* ZnSnO3 in the amorphous state, reaction Sn-O + NH3 → Sn-NH2 + H-O of one molecule with one Sn-O bond, at one 2.06 Å bond picked as typical, with the attacked Sn bonded to 6 O, and the leaving O to 2 Zn and 2 Sn at angles of 91°, 98° and 104° to the bond, at the transition state: r2SCAN+rVV10 (remark: a learned potential made the glass; other bonds change too; the attacked bond doesn't fully break) distance between the attacked Sn and the leaving O 2.19 Å, interatomic distance from the attacked Sn center to the N of the reacting molecule 2.65 Å, distance of the transferred hydrogen atom from the molecule's nitrogen atom 1.50 Å, distance of the transferred hydrogen atom from the leaving oxygen atom 1.04 Å